DFT results

DFT-PBEsol gives a neutral H interstitial in GeSi5N8 in Pm (28-atom cell, from the pure elements) a defect formation enthalpy ΔH_f of 2.88 eV.

optB88-vdW gives β-NaFeO2-type MgSiN2 (010) (9.7 Å thick layer) an EA of 2.61 eV.

rev-vdW-DF2 gives a 2D sheet of BiSn2Sb3Te8 in Pm (number of layers: 2) a computed band-gap energy of 0.38 eV.

DFT (LDA) gives a (0001)-oriented film of Co (thickness of about 12 Å, with substitution of the outermost Co by Ir) a DOS near E_F (about ±0.2 eV) of 1.172 states/eV per atom, a spin polarisation in the vicinity of the Fermi level of -16.87 % and a largest atomic spin magnetic moment of 1.659 Bohr magnetons.

BLYP predicts that fluorine-site sulfur in CaBaF2Cl2 in P4mm (site fraction 1/8) has a net spin magnetisation per cell of 0.999 Bohr magnetons and a largest atomic spin magnetic moment of 0.397 Bohr magnetons.

DFT (r2SCAN) predicts that a 2D sheet of ZnSiCl6 has an orientationally averaged effective hole mass (harmonic average) of 1.912 m_e.

hybrid DFT (HSE06) gives the (100) surface of ZrTiO4 in I-4m2 (9.7 Å film) an IP of 7.38 eV.

revPBE predicts that a (001)-oriented film of tantalum tungsten silicide (Ta2WSi6) (~13 Å slab cut parallel to {0001} of the hexagonal parent structure, with V occupying the outermost Ta sites) has a vacuum work function of 4.10 eV.

BLYP gives a 2D sheet of tin oxide (SnO) an EA of 2.46 eV.

DFT-PBE gives HfZrS4 in Cmmm a volumetric mass density of 4.757 g/cm3, an average nearest-neighbor distance ⟨d_NN⟩ of 2.525 angstrom, a lattice parameter a of 8.644 angstrom, a lattice constant b of 8.657 angstrom, a unit-cell edge length c of 3.713 angstrom and an average bond length from S to its 3 closest atoms of 2.555 angstrom.

DFT-PBEsol gives the (100) face of TaMo intermetallic in Cmmm (6.4 Å thick layer) a surface energy γ of 3.66 J/m².

DFT-PBEsol gives the (001) face of Cu3Al2 intermetallic in C2/m (10.3 Å thick layer) a surface energy γ of 1.55 J/m².

hybrid DFT (HSE06) gives a 2D sheet of Ge4H (H → Cl in the outermost H layer) a computed direct band gap of 0.859 eV.

DFT-PBEsol predicts that Pb2SeTe (11-20) in R-3m (6.8 Å thick layer) has a surface energy γ of 0.55 J/m².

DFT-PBEsol predicts that the (100) surface of Ag2AlGaAs2I2 in C2 (12.3 Å film) has an IP of 5.05 eV.

DFT-PBEsol gives Sc2In2AlGaN6 in Cm a computed band-gap energy of 1.80 eV.